DFT results

formula, symmetry, theory, result
Na2InVBr6 (sodium indium vanadium bromide), P1, hybrid DFT (HSE06), calculated band gap 1.4 eV
Cs2Sc2USe6, C2/m, r2SCAN+rVV10, mean Bader charge (Cs) 0.80 e; mean Bader charge (Sc) 1.81 e; mean Bader charge (U) 1.99 e; mean Bader charge (Se) -1.20 e